Simulation summary

rhombohedral Sb2Se3 (R-3m), sheet, 2 layers by r2SCAN+rVV10 → E_vac − E_CBM 4.86 eV [expt.: Sb2Se3 (Pnma): electron affinity = 4.15 eV]
InAlSbBi(11-20) surface (R3m, #160), t_film = 4.6 Å by PBE → surface energy 0.30 J m-2
Mo3TaS6Se2 (Pm, #6), As on the S site (AsS) (site 1 of 6), doped with 16.7% arsenic by rev-vdW-DF2 → DOS near E_F (about ±0.4 eV) 0.368 states/eV per atom
Si6CSn2Ge3 (Cm, #8) by PBE → ΔE_f 0.26 eV/atom
GaInPAs (R3m, #160), neutral missing Ga atom (VGa), relative to the pure elements, supercell of 28 atoms by PBE → defect formation energy 3.63 eV
AlGa2SbAs2(100) surface (I-4m2, #119), t_film = 8.2 Å by PBEsol → E_vac − E_CBM 4.11 eV
CoNiZr2O6 (R3) by PBEsol → magnetization M 0.50 Bohr magnetons per atom
4H-NbSe2 by PBE+D3(BJ) → unit cell dimension a 3.424 Å, unit-cell edge length c 24.49 Å, calculated density 6.701 g/cm^3, mean nearest-neighbour distance 2.592 Å, average layer spacing d_avg 6.123 Å [expt.: a = 3.449, c = 25.19 Å (layered hexagonal), density = 6.28 g/cm³ (layered hexagonal)]
Pd3Cu3In2 (Pmm2) by r2SCAN → ΔE_f -0.31 eV/atom
RbBr (Pm-3m), (110) surface, 16.8 Å film by LDA → E_vac − E_CBM 1.72 eV
orthorhombic PtSi (Pnma), (100) surface, 8.4 Å film by PET-OMat-S (machine-learned potential) → surface energy 1.33 J m-2
FeNi, slab model of the (110) surface, approx. thickness: 9 Å, orientation: {100} (parent cubic basis) by PBEsol → computed energy band gap 0.00 eV